Computed values

Crystal, Symmetry, Functional, Formation enthalpy [eV per atom]
orthorhombic NaBaP3O9, P212121, HSE06+D3, -2.6